First-principles data

[r²SCAN] copper iron tin sulfide Cu₂FeSnS₄ (space group Fmm2), Sb dopant on a Sn site, substituted fraction x = 1/4 (remark: doubtful): net spin magnetic moment per cell = 0.223 μ_B, maximum spin magnetic moment on a single atom = 3.267 μ_B
[GGA-PBEsol] W-Mo compound W₅Mo₂ (space group Fmmm): electronic density of states near the Fermi level (within about 0.2 eV) = 0.494 states/eV per atom
[HSE06@PBE] ordered W₀.₂₅Mo₀.₇₅S₂ (space group Pmm2): calculated largest energy gap near the Fermi level = 1.289 eV, calculated energy separation between the highest filled and lowest empty states = 1.289 eV
[vdW-DF-cx] MoSSe (space group P-3m1), sheet, 2L (remark: doubtful): conduction band minimum below the vacuum level = 5.03 eV
[revPBE] In-Sn compound In₆Sn (space group C2/m), (110) slab, 9.7 Å thick film: calculated energy band gap = 0.00 eV
[GGA-PBEsol] Ta₂AsPO₁₀ (space group C2): TaPO₅–TaAsO₅ mixing energy (C2/c endmembers as reference) = 4.339 meV atom⁻¹
[MACE-MPA-0 (machine-learned potential)] GaAlAsSb (space group P3m1), (11-20) slab, 8.3 Å thick film: surface energy per unit area = 0.43 J/m2
[GGA-PBE] VWGe₂Si₂ (space group Cmmm): θD^el = 552.0 K